r2SCAN run on Mg₄P₆N₁₂Te(110) surface in I4̄3m finished: γ_surf = 1.9 J m-2
HSE06 run on InNbCl₃ in R3̄ finished: calculated minimum vertical gap between the valence and conduction bands = 0.50 eV
HSE06 run on DyInI₃Br in P2₁/c (remark: 4f levels left out) finished: calculated minimum vertical gap between the valence and conduction bands = 3.22 eV, calculated Eg^SOC = 3.14 eV
HSE06 run on Bi₃Cu₉Cd₃SnS₁₃ in R3 finished: volume per atom = 21 Å^3/atom
r2SCAN run on frohbergite (iron ditelluride), (010)-oriented surface, spin-unpolarized finished: γ_surf = 0.9 J m-2
HSE06 run on K2SrHgSb2 in Pmc21 finished: calculated minimum vertical gap between the valence and conduction bands = 0.49 eV
r2SCAN run on KNaEuNbO5 in P4/nmm finished: ΔHf = -2.8 eV/atom
r2SCAN+rVV10 run on BPH₄(001) surface in Pmn2₁ (remark: may be polar) finished: γ_surf = 0.2 J m-2
r2SCAN run on Mo₂RuAl₄B₂ in Cmmm finished: bulk modulus K = 208 GPa
r2SCAN+rVV10 run on Ag₂HgGeSe₃S(001) surface in Cm (remark: may be polar) finished: γ_surf = 0.8 J m-2
r2SCAN run on B₂AsP in I4̄2d finished: highest principal lattice thermal conductivity (LTC) at 300 K from an r2SCAN phonon BTE calculation = 263.27 W/(m·K)
HSE06 run on Cs₃CuSi₄ in Pmmn finished: calculated minimum vertical gap between the valence and conduction bands = 1.70 eV, calculated Eg^SOC = 1.61 eV, mass density = 3.45 g/cm3, E_compound − E_competing phases = -16 meV/atom